HSE06 on r²SCAN geometries run on amorphous InGaZnO4 (cooled at 270 K/ps), O atom (bonded to 2 In and 1 Ga; 3.82 Å from the defect) at an O vacancy holding one H (charge +1; as H on metal; the missing O was bonded to 2 In and 2 Zn; nearest metals Zn at 2.0 Å, Zn at 2.0 Å, In at 2.1 Å, Zn at 3.2 Å and Ga at 3.3 Å) (remark: such values missed their lab check; a learned potential made the glass; includes a lasting rearrangement of the glass) finished: ¹⁷O C_Q = 5.39 MHz